Computed values

GGA-PBEsol run on Al3Ga3P2As2Sb2 (space group Pm), periodic 1/1 multilayer finished: mean distance from Al to its 4 nearest neighbours = 2.496 Å, mean distance from Ga to its 4 nearest neighbours = 2.492 Å